Task: estimate the r²SCAN+U result for manganese dioxide [Pbcn].
Answer: average manganese spin moment with its induced spin polarisation included 3 μ_B

Q: What does r²SCAN give for Ag6Au [R-3m]?
A: The formation energy per atom is 0.00 eV atom⁻¹.

Q: What does r²SCAN+U+rVV10 give for Rb3Cd2FeCl9 [C2/m]?
A: The computed band gap Eg is 2.31 eV.

Task: estimate the r²SCAN+rVV10 result for RbGdZnTe3 [Cmcm].
Answer: energy above the convex hull 0.0 meV per atom, E_coh 3.65 eV atom⁻¹, D_calc 5.60 g/cm³ and formation energy E_f calculated with spin–orbit coupling (SOC) -1.262 eV atom⁻¹